First-principles data

compound & symmetry & system & method & remark & result \\
\hline
trigonal Hf3 N6 Ta1 Zr2 & #156 & neutral Hf_Zr center (site 2 of 2), 48 atoms/cell & r2SCAN-L & - & density of states within about 0.4 eV of the Fermi level 0.280 states/eV per atom \\
Si5Ge4Sn & C2 & neutral Sn-on-Si antisite (next to 1 Ge, 2 Si and 1 Sn), 40-atom cell & r2SCAN & - & mean outward shift of the defect site's first shell of neighbours 0.172 Å; largest shift of a host atom 0.180 Å \\
orthorhombic Ca2 F1 P1(010) slab & #59 & 10.6 Å thick layer & PBEsol+D3(BJ) & - & ionization energy 2.24 eV \\
orthorhombic C4 Ta3 Zr1 & #47 & Ti_Zr center, substituted fraction x = 1/4 & mBEEF & - & density of states within about 0.4 eV of the Fermi level 0.314 states/eV per atom \\
tausonite (strontium titanium oxide) & - & Y_Ti center, substituted fraction x = 1/8 & PBEsol & doubtful & net spin moment of the cell 0.315 μB; largest spin moment on one atom 0.026 μB \\
tetragonal Cl4 K1 Tl1(001) slab & #88 & 11.3 Å thick layer & r2SCAN & - & ionization energy 8.03 eV \\
monoclinic Al2 Ga3 N2 P3 & #8 & - & PBEsol & - & volume 16.0 Å³ per atom \\
orthorhombic N3 Ta1 Zr1 & #62 & Ru_Ta center, substituted fraction x = 1/8 & r2SCAN+D3(BJ)-ATM & - & net spin moment of the cell 0.956 μB; largest spin moment on one atom 0.429 μB \\
cubic Cs2 F6 Ru1 Tl1(110) slab & #225 & 13.0 Å thick layer & HSE06 & doubtful & theoretical smallest direct gap 2.254 eV \\
Ba4Bi2S & C2/m & (110) surface, 8.9 Å film & r2SCAN+SOC & - & ionization energy 2.72 eV \\
rhombohedral Au3 Ba1 Si1(112̄0) slab & #160 & 6.8 Å thick layer & HSE03 & - & theoretical band gap 0.00 eV \\
rhombohedral Ag4 Ge1 Sb3 Te8 & #166 & - & HSE06 & - & bulk modulus 54 GPa \\
tetragonal Ag1 Rh2 Zn3(101) slab & #123 & 11.5 Å thick layer & r2SCAN & - & work function 4.06 eV \\
orthorhombic Ga1 La1 Pd4 & #65 & - & PBEsol & - & density of states within about 0.4 eV of the Fermi level 0.351 states/eV per atom; shear modulus (Hill average) 49.44 GPa; Young's modulus (Hill average) 132.8 GPa; Poisson's ratio (Hill average) 0.343 \\
monoclinic C4 Nb1 Ta7 & #6 & - & PET-OMat-S (machine-learned potential) & - & transverse speed of sound in a polycrystal 2.845 km/s; elastic Debye temperature 392.6 K \\
rhombohedral Al4 Ir1 Ni2 Ru1 & #166 & - & HSE06 & - & density of states within about 0.4 eV of the Fermi level 0.381 states/eV per atom \\